## gaseous bis(acetylacetonato)palladium (Pd(acac)2), C atom (bonded to 3 H and C; one of 4 alike), isolated molecule
RPBE ΔSCF on r²SCAN+rVV10 geometries results
remark: its lab check passed, but lacked some of these elements
binding energy E_b of the carbon 1s level with respect to the vacuum level on a scale anchored to one measured peak: 290.47 eV
C 1s BE shift from C with 4 bonded H neighbors in CH4 vapor: -0.37 eV

## hydroxylated α-Al2O3(0001) slab carrying 15.3 bridging OH groups per square nanometer of surface, C atom (in C13H17HfO; bonded to H, 2 C and Hf; C-C 1.41 to 1.42 Å, C-Hf 2.55 Å; one of 4 alike) of the adsorbed product of the step O-H* + Hf(MeCp)2Me(OMe) → O-Hf(MeCp)2(OMe)* + CH4, areal coverage of 0.73 per square nanometer
PBEsol ΔSCF on r²SCAN+rVV10 geometries results
remark: its lab check passed, but had no case like this; the product may have lower forms
C 1s core-level binding energy (CLBE, from the surface's pre-adsorption vacuum level, aligned to one measured peak): 288.22 eV

## bare NiAl(110), C atom (bonded to 3 H and C) of intact adsorbed EtCOOH, coverage 1.08 per nm²
RPBE ΔSCF on r²SCAN+rVV10 geometries results
remark: its lab check passed, but had no case like this; the hole is probably overscreened in this small cell; a charge-transfer final state, so the main line may lie higher
Fermi-referenced C 1s XPS binding energy calibrated to a single measured peak: 286.07 eV

## clean (010)-oriented NiSi surface (Pnma convention, b shorter than a and c), C atom (bonded to H, 2 C and Co; one of 2 alike) of intact adsorbed CoCp(CO)2, areal coverage of 0.89 per square nanometer
r²SCAN ΔSCF on r²SCAN+rVV10 geometries results
remark: its lab check passed, but had no case like this; the thin slab distorts; the surface is metastable, as it has a lower form; partly dissociated, with a bond stretched by over 18%; a bond of the surface opens
Fermi-referenced C 1s XPS binding energy calibrated to a single measured peak: 284.04 eV

## gaseous bis(ethylcyclopentadienyl)magnesium (Mg(EtCp)2), C atom (bonded to 2 H and 2 C; one of 2 alike), isolated molecule
r²SCAN ΔSCF on r²SCAN+rVV10 geometries results
remark: its lab check passed, but lacked some of these elements
binding energy E_b of the carbon 1s level with respect to the vacuum level on a scale anchored to one measured peak: 290.53 eV
C 1s BE shift from C with 4 bonded H neighbors in CH4 vapor: -0.31 eV
initial-state C 1s chemical shift referenced to C bonded to 4 H atoms in the free CH4 molecule: 0.69 eV
final-state effect on the C 1s core-electron binding energy shift from C bonded to 4 H in gaseous CH4: -1.00 eV

## clean W(110) surface, C atom (in C4H12N2Sn; bonded to 3 H and N; one of 4 alike) of reacted Sn(NMe2)4 (split into C4H12N2Sn (on W) and 2 × C2H6N (on W)), areal coverage of 0.88 per square nanometer
r²SCAN ΔSCF on r²SCAN+rVV10 geometries results
remark: its lab check passed, but had no case like this; other products may be lower; the hole is probably overscreened in this small cell; a charge-transfer final state, so the main line may lie higher
Fermi-referenced C 1s XPS binding energy calibrated to a single measured peak: 286.13 eV

## clean Ru(0001) surface, C atom (in C6H18N3Si; bonded to 3 H and N; C-N 1.45 Å) of reacted SiH(NMe2)3 (split into C6H18N3Si (on Ru) and H (on Ru)), areal coverage of 0.99 per square nanometer
PBEsol ΔSCF on r²SCAN+rVV10 geometries results
remark: its lab check passed, but had no case like this; other products may be lower; the hole is probably overscreened in this small cell
Fermi-referenced C 1s XPS binding energy calibrated to a single measured peak: 285.41 eV

## gaseous tricarbonyl(methylcyclopentadienyl)manganese (Mn(MeCp)(CO)3), C atom (bonded to 3 H and C), free molecule
HSE06 ΔSCF on r²SCAN+rVV10 geometries results
remark: its lab check passed, but lacked some of these elements
binding energy E_b of the carbon 1s level with respect to the vacuum level on a scale anchored to one measured peak: 291.16 eV
C 1s BE shift from C with 4 bonded H neighbors in CH4 vapor: 0.32 eV

## α-cristobalite SiO2(101) with 4.9 single silanols per nm², C atom (in C10H25HfN2O; bonded to 3 H and C; one of 5 alike) of the adsorbed product of the step O-Hf(NEtMe)3* + tBuOH → O-Hf(NEtMe)2(OtBu)* + HNEtMe (earlier: Hf(NEtMe)4 binds at O-H and loses NEtMe as HNEtMe), coverage 0.61 per nm²
HSE06 ΔSCF on r²SCAN+rVV10 geometries results
remark: its lab check passed, but had no case like this; the product may have lower forms
C 1s core-level binding energy (CLBE, from the surface's pre-adsorption vacuum level, aligned to one measured peak): 289.95 eV

## bare Mo(110), C atom (bonded to H, 2 C and Co; one of 5 alike) of intact adsorbed CoCp2, coverage 0.89 per nm²
r²SCAN ΔSCF on r²SCAN+rVV10 geometries results
remark: its lab check passed, but had no case like this; partly dissociated, with a bond stretched by over 18%
Fermi-referenced C 1s XPS binding energy calibrated to a single measured peak: 284.33 eV

## hydroxylated monoclinic ZrO2(-111) surface (4.5 bridging OH/nm²), C atom (in C12H33HfN4; bonded to 2 H, N and C; one of 4 alike) of reacted Hf(NEtMe)4 (turned into C12H33HfN4 (with H from the slab, on O and Zr)), areal coverage of 0.75 per square nanometer
HSE06 ΔSCF on r²SCAN+rVV10 geometries results
remark: its lab check passed, but had no case like this; other products may be lower
C 1s core-level binding energy (CLBE, from the surface's pre-adsorption vacuum level, aligned to one measured peak): 290.40 eV

## β-Si3N4(0001) with 6.0 NH2 and 6.0 NH per nm², C atom (in C6H16HfN2; bonded to 3 H and C; one of 2 alike) of the adsorbed product of the step N-H* + N-Hf(NEtMe)3* → (N)2Hf(NEtMe)2* + HNEtMe (earlier: Hf(NEtMe)4 binds at N-H and loses NEtMe as HNEtMe), coverage 0.67 per nm²
r²SCAN ΔSCF on r²SCAN+rVV10 geometries results
remark: its lab check passed, but had no case like this; the product may have lower forms
C 1s core-level binding energy (CLBE, from the surface's pre-adsorption vacuum level, aligned to one measured peak): 288.90 eV